At the revTPSS level, the (010) surface of Al2GaPAs2 in Imm2 (5.9 Å film) shows a calculated lowest direct bandgap of 0.693 eV.

According to HSEsol+SOC, the (100) facet of O2 Pb1 in Pnma, #62 (4.1 Å thick) has a calculated lowest direct bandgap of 1.236 eV.

According to HSE06, a (010) film of TlCdSb (about 10 Å thick) has a calculated lowest direct bandgap of 0.751 eV.

According to N12-SX, the (11-20) surface of InAl3As3Sb in P3m1 (10.4 Å film) has a calculated lowest direct bandgap of 1.829 eV.

At the GW (G₀W₀@r²SCAN) level, the (111) facet of Br6 Rb2 Zr1 in Fm-3m, #225 (12.3 Å thick) shows a calculated lowest direct bandgap of 5.781 eV.

According to HISS+SOC, the (110) surface of Ba4P2O in Cmce (16.2 Å film) has a calculated lowest direct bandgap of 1.665 eV.

Measurements on ZnSe0.5Te0.5 (alloy, F-43m) find a band gap of 2.12 eV. At the HISS level, ordered ZnSe0.5Te0.5 in Cm, #8 shows a calculated lowest direct bandgap of 2.353 eV and a directionally averaged hole effective mass (harmonic mean) of 0.284 m_e.

According to HSE06, the (10-10) facet of Ag1 Cl3 Mg1 in P-31m, #162 (22.7 Å thick) has a calculated lowest direct bandgap of 4.576 eV.

At the HSE06 level, the (001) facet of Be1 P2 in P4_12_12, #92 (4.2 Å thick) shows a calculated lowest direct bandgap of 2.541 eV.

According to HSE06, the (010) surface of CsPdTe in C2/m (6.9 Å film) has a calculated lowest direct bandgap of 0.955 eV.

At the HSE06 level, the (001) facet of Cu1 S2 Y1 in P2_12_12_1, #19 (18.5 Å thick) shows a calculated lowest direct bandgap of 2.110 eV.

At the EV93 level, the (100) facet of Ge1 La1 N1 Pd1 in P4/nmm, #129 (3.9 Å thick) (remark: doubtful: the gap is so narrow that the bands may be crossed or inverted) shows a calculated lowest direct bandgap of 0.279 eV.

According to HSE06, Hg1 Mg1 S3 Zn1 in Imm2, #44 has a calculated lowest direct bandgap of 2.276 eV.

At the HSE06+D3(BJ) level, a sheet of Hf1 S6 Sn1 Ti1 in Cm, #8 (1L) shows a calculated lowest direct bandgap of 1.819 eV.

Experiment gives Cs1 H1 (Fm-3m) a band gap of 4.4 eV (at zero pressure). According to HSE06, the (10-10) facet of Cs1 H1 in P6_3/mmc, #194 (11.2 Å thick) has a calculated lowest direct bandgap of 2.337 eV.

According to HSE06, the (11-20) surface of LiBaP in P-6m2 (8.7 Å film) has a calculated lowest direct bandgap of 1.136 eV.